Simulation summary

Formula & Symmetry & System & Method & Remark & Formation energy [eV] \\
\hline
phosphorus & No. 38 & neutral interstitial Cu, pure-element reservoirs, 24-atom supercell & MACE-MPA-0+D3(BJ) (machine-learned potential) & - & -0.37 \\
Mg1 S2 Se4 Zn5 & No. 8 & neutral Mg-on-Zn antisite defect (site 5 of 5), pure-element reservoirs, 24-atom supercell & HSE06 hybrid DFT & doubtful: it includes the strain energy of another functional's geometry & -0.99 \\